crystal	system	theory	remark	thermochemical threshold energy at 0 K [eV]
gas-phase dissociative electron attachment e⁻ + Si(GeH3)(NMe2)3 → Si(GeH3)(NMe2)2⁻ + NMe2	-	PBE0-D3(BJ)//ωB97X-D3(BJ)	not checked against measurements	2.51
gas-phase dissociative ionization e⁻ + IrCp(NCMe) → Ir(NCMe) + Cp⁺ + 2 e⁻	NCMe: acetonitrile	ωB97M-V//ωB97X-D3(BJ)	not checked against measurements	12.99
the gas-phase dissociative ionization e⁻ + SeH(OSiMe3) → Se(OSiMe3)⁺ + H + 2 e⁻	-	B2GP-PLYP-D3(BJ)//ωB97X-D3(BJ)	not checked against measurements	10.85
gas-phase dissociative electron attachment e⁻ + Co(NH2)(iPr-amd) → Co(NH2)⁻ + iPr-amd	iPr-amd: N,N'-diisopropylacetamidinato	r²SCAN-D4//ωB97X-D3(BJ)	not checked against measurements	2.90
gas-phase dissociative ionization e⁻ + Hf(NMe2)2 → Hf(NMe2) + NMe2⁺ (rearranged) + 2 e⁻	-	ωB97M-V//ωB97X-D3(BJ)	not checked against measurements	9.64
gas-phase dissociative electron attachment e⁻ + AlCl2(OPh) → AlCl2⁻ + OPh	-	CCSD(T)//ωB97X-D3(BJ)	not checked against measurements	1.87
gas-phase dissociative ionization e⁻ + Ti(MeCp)H3 → Ti(MeCp)H2⁺ (rearranged) + H + 2 e⁻	-	PBE0-D3(BJ)//ωB97X-D3(BJ)	not checked against measurements	8.46
gas-phase dissociative electron attachment e⁻ + Ti(NMe2)3(O2CH) → Ti(NMe2)3⁻ + O2CH	-	PBE0-D3(BJ)//ωB97X-D3(BJ)	not checked against measurements; a ground state's spin is unsure	4.71
gas-phase dissociative ionization e⁻ + Se(NH2)(NHtBu) → Se(NHtBu)⁺ + NH2 + 2 e⁻	-	CCSD(T)//ωB97X-D3(BJ)	not checked against measurements	9.88
gas-phase ion-pair formation e⁻ + InMe2(iPr-amd) → InMe(iPr-amd)⁺ + CH3⁻ + e⁻	iPr-amd: N,N'-diisopropylacetamidinato	ωB97M-V//ωB97X-D3(BJ)	not checked against measurements	8.04
gas-phase ion-pair formation e⁻ + LaCl2(NEt2) → LaCl(NEt2)⁺ (rearranged) + Cl⁻ + e⁻	-	PBE0-D3(BJ)//ωB97X-D3(BJ)	not checked against measurements	6.77
gas-phase ion-pair formation e⁻ + AsMe2(SiMe3) → AsMe(SiMe3)⁺ (rearranged) + CH3⁻ + e⁻	-	ωB97M-V//ωB97X-D3(BJ)	not checked against measurements	9.79
gas-phase dissociative electron attachment e⁻ + YCl2(OtBu) → YCl2 + OtBu⁻	-	CCSD(T)//ωB97X-D3(BJ)	not checked against measurements	3.42
gas-phase ion-pair formation e⁻ + SiMe3(nBu) → SiMe3⁻ + nBu⁺ (rearranged) + e⁻	-	CCSD(T)//ωB97X-D3(BJ)	not checked against measurements	10.05
gas-phase dissociative ionization e⁻ + CrCp(OH) → CrCp⁺ + OH + 2 e⁻	-	B2GP-PLYP-D3(BJ)//ωB97X-D3(BJ)	not checked against measurements	10.73
gas-phase dissociative electron attachment e⁻ + ZrPh(OMe)3 → Zr(OMe)3⁻ + Ph	-	r²SCAN-D4//ωB97X-D3(BJ)	not checked against measurements	3.08